Crystal  Symmetry  Method  Remark  Result
IrSi4As2  Cm  DFT-r2SCAN  -  formation energy -0.18 eV per atom
InSbO4  Cmmm  r2SCAN+rVV10 with independent particles and HSE06's gap, where absorption reaches 1 per μm  0.77 eV above the gap  photon energy at which absorption reaches 1 per μm 3.32 eV
TiCrO3  C2  r2SCAN+U  -  net magnetic moment 0.00 μB per atom
VTa5C3  P31m  DFT-r2SCAN  -  net magnetic moment 0.00 μB per atom
Be2ZrC2  P-3m1  DFT-r2SCAN  -  bulk modulus 216 GPa
Cr7Au3O12  P-62m  r2SCAN+U  the magnetic order is undecided  largest atomic moment 2.45 μB; magnetisation 0.00 T; lead of parallel spins over the best other order -37.2 meV per magnetic atom
rock salt MnN  -  DFT-r2SCAN  -  shear modulus 130 GPa; Young's modulus 322 GPa
Y2Si7O2  R-3m  Boltzmann equation in r2SCAN  -  share of the lattice thermal conductivity that is tunnelling between modes at 300 K by the Boltzmann equation in r2SCAN 2.06 %; ratio of the lattice thermal conductivity in r2SCAN at 300 K in the best direction to that in the worst 3.5; mean width of the phonons, as a share of their frequency, in r2SCAN at 300 K 0.8 %; mean lattice thermal conductivity at 300 K by the Boltzmann equation in r2SCAN 18.53 W/(m K)